First-principles data

## Cs₂Pt₃S₂Se₂ (Fmm2), -3% uniaxial strain along [100]
SevenNet-l3i5 (machine-learned potential) results
lowest zone-centre optic mode frequency (negative when imaginary): 36.37 1/cm

## PdCo (R-3m)
r2SCAN results
remark: not the ground state
average DOS within approximately ±0.4 eV of the Fermi level: 1.207 states/eV per atom
maximum site-projected spin moment: 2.175 μ_B
measured: PdCo (phase not stated): ordered moment 2 μB (for Co, neutron diffraction)

## KLaZr2O6 (Pmm2), at 2 GPa
HSE06@PBE results
computed energy gap: 5.24 eV

## Zn₂HgSn (Cm)
MACE-MPA-0 (machine-learned potential) results
lowest zone-centre optic mode frequency (negative when imaginary): 22.37 1/cm